Task: estimate the PBEsol result for K<sub>2</sub>MgZrSeS<sub>3</sub> (Pm) (remark: doubtful).
Answer: harmonic mean of the directional hole effective masses 0.685 m₀

Task: estimate the HSE06 result for the (010) surface of LaBrI2 (P21/m) (11.4 Å film).
Answer: valence band maximum below the vacuum level 6.55 eV

Task: estimate the r2SCAN result for a Ga<sub>2</sub>GeS(110) slab (I-42d) (7.9 Å slab).
Answer: electron affinity (EA) 3.88 eV

Task: estimate the PBEsol result for a slab model of the (10-10) surface of Mg<sub>3</sub>La<sub>3</sub>PdIn<sub>2</sub> (around 13 Å in thickness, indices relative to the ordered structure's axes, outermost In exchanged for Al).
Answer: workfunction 2.98 eV

Task: estimate the r2SCAN+rVV10 result for Ga<sub>Ge</sub> in CaNiGe (P4/nmm) (substituted fraction x = 1/8).
Answer: substitution energy 0.38 eV

Q: What does SevenNet-l3i5 (machine-learned potential) give for Zr<sub>2</sub>Nb<sub>3</sub>TaGe<sub>4</sub> (Pm)?
A: The bulk modulus K is 151 GPa.

Task: estimate the PBEsol result for the (10-10) facet of Au4LaMgZn2 (R-3m) (3.9 Å film).
Answer: density of electronic states g(E) within roughly 0.2 eV on either side of the Fermi level 0.518 states/eV per atom

Task: estimate the PBEsol result for Sr<sub>2</sub>MgS<sub>3</sub> (P-3m1) (remark: without LO-TO splitting).
Answer: highest optical phonon frequency at Γ 311 cm^-1

Task: estimate the HSE06 result for nickel(II) metavanadate (NiV<sub>2</sub>O<sub>6</sub>) (Amm2).
Answer: calculated widest band gap in the vicinity of the Fermi level 3.190 eV, calculated HOMO-LUMO gap 3.190 eV and largest atomic spin magnetic moment 1.736 μ_B

Q: What does PBEsol give for Ti<sub>Y</sub> in YFeSi (P4/nmm) (substituted fraction x = 1/8)?
A: The substitution energy is 0.39 eV.

Q: What does HSE06 give for Rb<sub>2</sub>Sb<sub>2</sub>Al<sub>2</sub>O<sub>7</sub> (P-3m1)?
A: The a is 5.693 Å and the lattice constant c is 8.507 Å.

Task: estimate the EAM (force field) result for WPt<sub>4</sub> (I4/m) (remark: without LO-TO splitting).
Answer: highest optical phonon frequency at Γ 145 cm^-1

Task: estimate the r2SCAN result for a Ta<sub>4</sub>Rh(110) slab (I4/m) (15.1 Å slab).
Answer: average nearest-neighbour interatomic distance 2.751 Å, film thickness measured between the outermost atomic centers 13.73 Å and shortest interatomic distance 2.632 Å

Task: estimate the r2SCAN+SOC result for a SrPt<sub>3</sub>Si<sub>2</sub>(10-10) slab (P6<sub>3</sub>/mmc) (10.9 Å slab).
Answer: density of electronic states g(E) within roughly 0.2 eV on either side of the Fermi level 0.467 states/eV per atom

Q: What does HISS give for a SrCo<sub>2</sub>Ga<sub>2</sub>(100) slab (I4/mmm) (6.2 Å slab)?
A: The workfunction is 3.57 eV.

Q: What does PBEsol give for the (101) surface plane of aluminium antimonide (AlSb) (P4<sub>2</sub>/mnm) (11.3 Å slab)?
A: The electron affinity (EA) is 4.13 eV.
Experiment gives AlSb (zincblende, F-43m) an electron affinity of 3.6 eV (300 K).

Q: What does HISS give for the (100) surface of In2GaP2Sb (I-4m2) (4.2 Å film)?
A: The electron affinity (EA) is 3.66 eV.

Task: estimate the PBEsol result for Pd<sub>Ge</sub> in rutile germanium oxide (substituted fraction x = 1/16).
Answer: substitution energy 4.10 eV

Task: estimate the MS-PBEl result for Cd substituting for In (site 2 of 4) in In4Al4P3As5 (Cm) (1 in 8).
Answer: calculated widest band gap in the vicinity of the Fermi level 1.077 eV and calculated HOMO-LUMO gap 0.000 eV

Task: estimate the r2SCAN result for a Sc<sub>4</sub>NiCu<sub>3</sub>(110) slab (P4/mmm) (6.7 Å slab).
Answer: average nearest-neighbour interatomic distance 2.679 Å, film thickness measured between the outermost atomic centers 4.592 Å and shortest interatomic distance 2.511 Å

Task: estimate the r2SCAN+SOC result for Bi<sub>Ti</sub> in titanium disilicide (TiSi<sub>2</sub>) (P3<sub>2</sub>12) (substituted fraction x = 1/9).
Answer: density of electronic states g(E) within roughly 0.4 eV on either side of the Fermi level 0.385 states/eV per atom

Task: estimate the PET-OMAD-S+D3(BJ) (machine-learned potential) result for germanium ditelluride (GeTe<sub>2</sub>) (I-42d).
Answer: atomic volume 27.6 Å³/atom

Q: What does r2SCAN give for a MgLa<sub>2</sub>O<sub>4</sub>(110) slab (Cmce) (7.5 Å slab)?
A: The valence band maximum below the vacuum level is 4.73 eV.

Q: What does r2SCAN+SOC give for La3Te4 (I-43d)?
A: The density of electronic states g(E) within roughly 0.4 eV on either side of the Fermi level is 0.785 states/eV per atom.